Simulation summary

Q: What does RPBE//r2SCAN+rVV10 give for the etch step (*Si)Si(OH)3 + H2O(g) → *SiH + Si(OH)4(g) (H2O breaking the last Si-Si back bond; once the site has reacted with 2 H2O) on H/Si(111) at a coverage of one H on every top-layer Si atom (1.15 nm² supercell) (remark: not checked against measurements)?
A: The adsorption energy before reaction (negative if bound) is -0.21 eV.

Q: What does HSE06-D3(BJ)//r2SCAN+rVV10 give for the reaction O-H* + B(OEt)3 → O-B(OEt)2* + EtOH (first ligand exchange) on α-cristobalite SiO$_{2}$(101) surface with a single-silanol density of 4.9 nm⁻² (surface cell area 1.63 nm²) (remark: not checked against measurements)?
A: The adsorption energy before reaction (negative if bound) is -1.10 eV, the reaction energy (from the separated reactants to the separated products) is -0.43 eV, the reaction energy (from the separated reactants to the separated products, at the best site found) is -0.56 eV, the reaction energy (from the separated reactants to the adsorbed products, before desorption) is -0.96 eV and the desorption energy of the gaseous product is 0.53 eV.

Q: What does RPBE//r2SCAN+rVV10 give for the ligand transfer O* + SOCl2 → O-SOCl* + Cl*, which hands Cl to a top Hf atom (originally bonded to 5 O) on bare amorphous HfO2 (1.19 nm² cell) (remark: not checked against measurements; one patch of a glass that a learned potential made)?
A: The adsorption energy before reaction (negative if bound) is -0.16 eV and the reaction energy (from the separated reactants to the product) is -2.02 eV.

Q: What does RPBE//r2SCAN+rVV10 give for the reaction Si2H6(g) → SiH3* + SiH3* (dissociative adsorption; SiH3 goes to the Ge atom and SiH3 to the Si atom) at the two atoms of one dimer (bare Ge and bare Si) on hydrogen-passivated (2×1) reconstruction of the germanium (001) surface, outside the reaction site (surface cell area 2.56 nm²) (remark: not checked against measurements)?
A: The adsorption energy before reaction (negative if bound) is 0.25 eV and the reaction energy (from the separated reactants to the product) is -1.46 eV.

Task: estimate the RPBE//r2SCAN+rVV10 result for the reaction SiH4(g) + Cl* → H* + SiH3Cl(g) (exchange with a surface group; the two bonds swap partners) at a surface Ge atom on Cl-passivated Ge(001)-(2×1) (surface cell area 2.56 nm²) (remark: not checked against measurements).
Answer: adsorption energy before reaction (negative if bound) 0.32 eV, reaction energy (from the separated reactants to the separated products) -0.33 eV, reaction energy (from the separated reactants to the adsorbed products, before desorption) 0.46 eV and desorption energy of the gaseous product -0.79 eV

Task: estimate the ωB97M-V//r2SCAN+rVV10 result for the reaction O-TaCl4* + H2O → O-TaCl3(OH)* + HCl (co-reactant's ligand exchange; following O-H* + TaCl5 → O-TaCl4* + HCl; the grafted Ta is bonded to one O and one OH of the surface) on OH-terminated amorphous InGaZnO$_{4}$ (6.9 OH/nm²) (surface cell area 1.16 nm²) (remark: not checked against measurements; one patch of a glass that a learned potential made; other bonds change too).
Answer: adsorption energy before reaction (negative if bound) -1.14 eV

Q: What does HSE06-D3(BJ)//r2SCAN+rVV10 give for the reaction N-H* + SiMe3(NMe2) → N-SiMe3* + HNMe2 (first ligand exchange) on AlN(10$\bar{1}$0) surface with every top-layer Al capped by one NH$_{2}$ and every top-layer N capped by one H (surface cell area 0.93 nm²) (remark: not checked against measurements)?
A: The adsorption energy before reaction (negative if bound) is -0.64 eV, the reaction energy (from the separated reactants to the separated products) is -0.35 eV, the reaction energy (from the separated reactants to the adsorbed products, before desorption) is -0.76 eV and the desorption energy of the gaseous product is 0.42 eV.

Task: estimate the ωB97M-V//r2SCAN+rVV10 result for the reaction SiH2Cl2(g) → SiHCl2* + H* (dissociative adsorption; SiHCl2 goes to the C atom and H to the Si atom) at an atom of a step's edge and a top atom bonded to it (bare C and bare Si) on otherwise hydrogen-covered (0001) face of 4H-SiC with bilayer steps (surface cell area 2.62 nm²) (remark: not checked against measurements).
Answer: adsorption energy before reaction (negative if bound) -0.78 eV and reaction energy (from the separated reactants to the product) -2.82 eV